First-principles data

orthorhombic ErGa₂Pd (0 1 0) [Cmcm, No. 63] was studied in DFT (r2SCAN), where its r2SCAN E_ads(CH₄, molecular) equals -0.30 eV.